{"compound": "calcite LuBO3", "space_group": "R-3c", "system": "(10-14) surface", "method": "r2SCAN", "E_surf [J/m²]": 0.99}
{"compound": "Au2TiAl(311) surface", "space_group": "Fm-3m, cubic", "method": "r2SCAN", "workfunction [eV]": 4.25}
{"compound": "LaSc2Te4", "space_group": "Pnma, orthorhombic", "method": "r²SCAN+rVV10", "density [g/cm^3]": 5.91, "decomposition energy ΔEd (compound minus competing phases) [meV/atom]": 16, "atomisation energy per atom [eV/atom]": 4.83, "N(EF) [per eV per atom]": 0.48}
{"compound": "rock-salt scandium arsenide(100) surface", "space_group": "Fm-3m, cubic", "method": "r2SCAN", "remark": "on (100), next to As and Sc", "r²SCAN co-adsorption energy of adjacent H2 fragments [eV]": 2.03}
{"compound": "BaGeO3", "space_group": "P212121", "method": "r2SCAN", "r2SCAN high-frequency relative permittivity": 3.07}
{"compound": "CsCl-type RhZn", "method": "r2SCAN", "ΔHf [eV/atom]": -0.43}
{"compound": "Ho4Zr3O12", "space_group": "P-1", "method": "r²SCAN+rVV10", "remark": "4f moments left out", "magnetic moment [μ_B/atom]": 0.00}
{"compound": "Y3BiO6", "space_group": "R-3, rhombohedral", "system": "neutral O vacancy, O-rich regime", "method": "r2SCAN", "formation energy E_f [eV]": 4.93}
{"compound": "KAu2Cd3", "space_group": "P6/mmm, hexagonal", "method": "r2SCAN", "shear modulus μ [GPa]": 17, "Young's modulus [GPa]": 44}
{"compound": "MgHgSi2P4", "space_group": "I-4, tetragonal", "method": "r²SCAN+rVV10, for its lowest face", "E_surf [J/m²]": 0.95}
{"compound": "La3AsS6", "space_group": "Cmc21, orthorhombic", "method": "r2SCAN", "magnetic moment [μ_B/atom]": 0.00}
{"compound": "NiVO4", "space_group": "C2/c, monoclinic", "method": "HSE06", "calculated VBM–CBM gap [eV]": 2.04}
{"compound": "CoGa2Se4", "space_group": "P-3m1, trigonal", "system": "scheme: MBD-FI, parts: layers", "method": "HSE06+TS (on r²SCAN+rVV10's structures)", "exfoliation energy per unit area (HSE06+TS-vdW) [meV/Å^2]": 20.0}
{"compound": "MoCoAs", "space_group": "Pnma, orthorhombic", "method": "r2SCAN", "maximum atomic magnetic moment μ_max [Bohr magnetons]": 0.72, "magnetic polarization J [T]": 0.02, "unsigned degree of spin polarisation at EF [%]": 37}
{"compound": "Ti2TaC2", "space_group": "C2/m, monoclinic", "method": "r2SCAN", "equilibrium crystal shape (ECS) elongation": 1.11, "flatness of the equilibrium crystal shape": 1.064, "percentage of total facet area from the dominant form in the equilibrium morphology [%]": 32, "average surface energy of the equilibrium crystal shape [J/m²]": 2.17, "energy of formation of a 5 nm nanocrystal [eV/atom]": -0.563, "sphericity of the Wulff shape": 0.83}
{"compound": "MgAl2Se4", "space_group": "R-3m, rhombohedral", "method": "HSE06+D3", "magnetic moment [μ_B/atom]": 0.00}